Computed values

At the r²SCAN level, orthorhombic Ba2N8Si5 (Pmn2_1) shows a volume of 12.6 Å³/atom. According to r²SCAN, L21 AlCo2Ti has a density of 6.49 g/cm³, an energy above competing phases of -81 meV/atom, a cohesive energy of 5.04 eV/atom and a states at Fermi level of 0.25 per eV per atom. At the HSE06 level, agmantinite (Ag2MnS4Sn) shows a largest atomic moment of 4.33 μB, a magnetisation of 0.00 T and a lead of parallel spins over the best other order of -3 meV per magnetic atom. According to the RPA on a reaction (on r2SCAN's orbitals), cubic H6LiRuY (F-43m) has a mean energy to give off all its H2 by the RPA of 1.43 eV per molecule. According to r²SCAN, monoclinic Fe3N8Sr8 (C2/m) has a density of 4.56 g/cm³, an energy above competing phases of 13 meV/atom, a cohesive energy of 4.29 eV/atom and a states at Fermi level of 0.19 per eV per atom. According to r²SCAN, orthorhombic FK2O3P (Pnma) has a formation energy of -2.61 eV/atom. According to r²SCAN, the (114) surface of Fe5B3 (I4/mcm) has a surface energy of 2.72 J/m2. According to r²SCAN, hexagonal CrN3Sr3 (P6_3/m) has a bulk modulus of 53 GPa. At the HSE06 level, tetragonal Br4TeTl2 (I4/mmm) shows a calculated least direct gap of 2.31 eV. According to r2SCAN+DMFT at 600 K, paramagnetic, zeta-Mn2N (Pbcn) (double counting: following, kelvin: 600) has a paramagnet's gap by DMFT of 0.0 eV and a largest instantaneous local moment along one axis by DMFT of 3.51 μB. According to r²SCAN, orthorhombic GeO4Ti (Cmmm) (temperature: 300, carriers: electrons, doping: 19) has a polar phonon's effective energy of 80 meV and a longitudinal modulus, as AMSET was given it of 412 GPa. At the HSE06 level, rhombohedral InNaO2 (R-3m) shows a calculated least direct gap of 3.69 eV. In the lab, it shows a band gap of 3.9 eV (powder).